Simulation summary

When trigonal ordered InHf0.5Zr0.5Si [P-3m1] is calculated with SevenNet-l3i5 (machine-learned potential), the E_f is -0.03 eV/atom. When trigonal Ga3As2Sb [P3m1] is calculated with PBEsol, the E_f is -0.22 eV/atom. We ran PET-MAD-S 1.6 (machine-learned potential) on orthorhombic Ti3VSi2Ge2 [Pmmm] and found that its E_f is -0.40 eV/atom. We ran r2SCAN+rVV10 on orthorhombic TeCrO6 [Amm2] and found that its E_f is -1.16 eV/atom. When TeMoSe6 [Pmm2] is calculated with PBE, the E_f is 0.17 eV/atom. When tetragonal ordered Ga0.8Al0.2As [I-4] is calculated with PET-MAD-S 1.6+D3(BJ) (machine-learned potential), the E_f is -0.47 eV/atom. We ran PBE on IrPdNi2Si4 [Pm] (remark: doubtful: it includes the strain energy of another functional's geometry) and found that its E_f is -0.54 eV/atom. We ran rVV10 on Bi2InSbSe6 [R3m] and found that its E_f is -0.37 eV/atom. When tetragonal ordered GaP0.8Sb0.2 [I-4m2] is calculated with PBEsol, the E_f is -0.31 eV/atom. When orthorhombic NiPtFe2 [Pmmm] is calculated with BLYP (remark: doubtful: it includes the strain energy of another functional's geometry), the E_f is -0.10 eV/atom. When hexagonal BeAuSb [P6_3mc] is calculated with LAK, the E_f is 0.07 eV/atom. We ran revPBE on rhombohedral TaGaCGe [R3m] (remark: doubtful: it includes the strain energy of another functional's geometry) and found that its E_f is 0.53 eV/atom.